First-principles data

crystal, case, theory, remark, thermochemical threshold at 0 K [eV]
dissociative ionization of gas-phase InF(OH)₂ by electron impact to give In(OH)₂⁺ + F + 2e⁻, -, PBE0-D3(BJ)//ωB97X-D3(BJ), not checked against measurements, 12.13
gas-phase dissociative ionization e⁻ + CuF(dmap) → Cu(dmap)⁺ + F + 2 e⁻, dmap: 1-dimethylamino-2-propoxo, PBE0-D3(BJ)//ωB97X-D3(BJ), not checked against measurements, 11.38
gas-phase dissociative attachment (e + Ge(SiH₃)₂ → SiH₃⁻ + Ge(SiH₃)), -, PBE0-D3(BJ)//ωB97X-D3(BJ), not checked against measurements, 1.16
reaction H₂S(g) + e⁻ → SH⁺(g) + H⁻(g) + e⁻, -, ωB97M-V//ωB97X-D3(BJ), not checked against measurements, 13.48
the gas-phase dissociative electron attachment e⁻ + MoHF3 → MoF3 + H⁻, -, ωB97M-V//ωB97X-D3(BJ), not checked against measurements, 1.67
the gas-phase dissociative electron attachment e⁻ + ScI2(OH) → ScI(OH)⁻ + I, -, r²SCAN-D4//ωB97X-D3(BJ), not checked against measurements, 2.83
dissociative ionization of gas-phase C₂F₅COF by electron impact to give CF₃CFCFO⁺ + F + 2e⁻, parent molecule: pentafluoropropionyl fluoride, B2GP-PLYP-D3(BJ)//ωB97X-D3(BJ), this method's mean absolute error is over its lab check's limit, 14.76
gas-phase dissociative ionization e⁻ + GeH(OMe)2 → Ge(OMe)2⁺ (rearranged) + H + 2 e⁻, -, r²SCAN-D4//ωB97X-D3(BJ), not checked against measurements, 10.03